rev-vdW-DF2 predicts that CH3OH adsorbed on Rh(111) precovered with 1.3 hfac per nm² (1.57 nm² cell, hfac: hexafluoroacetylacetonate) has a shortest adsorbate-to-substrate O–Rh bond distance of 2.15 angstrom, a length of the C–H bond in the adsorbed state of 1.10 angstrom, a length of the C–O bond in the adsorbed state of 1.44 angstrom and a length of the O–H bond in the adsorbed state of 1.00 angstrom.